First-principles data

MACE-MPA-0 (machine-learned potential) run on MoO2 in C2/m finished: energy relative to the Pa-3 structure = -26.08 meV/atom
LDA run on tetragonal Ti2MnRh2CoAl2 in P-4m2 (remark: doubtful: it includes the strain energy of another functional's geometry) finished: formation energy = -0.79 eV/atom
PBEsol+DMFT run on CsCl-type cobalt monosilicide, +1% [111] uniaxial strain, lateral dimensions fixed finished: largest lasting moment of a d shell in the paramagnet = 0.259 μB, largest instantaneous moment of a d shell = 1.314 μB, mass enhancement of the quasiparticles = 1.458
HSE06 run on orthorhombic La4GePTe2 in Imma, ordered, space group Imma, 62% unlike pairs finished: computed band gap = 0.00 eV
GW (G0W0@PBEsol) run on orthorhombic Mg2BiSbN4 in Pmn2_1 finished: computed band gap = 1.65 eV
MACE-MPA-0 (machine-learned potential) run on orthorhombic Ti5Ga6 in Cmmm finished: volume = 15.8 Å³/atom
LDA run on Ag in Im-3m, +2.4% uniaxial strain along [001] (remark: doubtful) finished: energy relative to the unstrained cell = -2.995 meV/atom
GLLB-SC run on trigonal Ba2AlGaSn2H2 in P3m1 finished: computed smallest direct gap = 0.763 eV
HSE06 run on orthorhombic Pd3Cu3Au2 in Cmmm, (001) biaxial strain, ε∥ = +2%, ε⊥ = 0 finished: computed band gap = 0.00 eV
HSE06 run on cubic Rb2MnCl6 in Fm-3m, parallel spin alignment finished: net magnetic moment = 0.33 μB/atom
r²SCAN run on Nb7Co6 μ phase, under 8 GPa pressure finished: density of states within about 0.4 eV of the Fermi level = 0.963 states/eV per atom
r²SCAN run on AuCu3-type uranium trialuminide, +2.25% [001] uniaxial strain, lateral dimensions fixed (remark: not the ground state; doubtful) finished: lowest optical phonon at the zone centre (negative if imaginary) = 154.2 cm⁻¹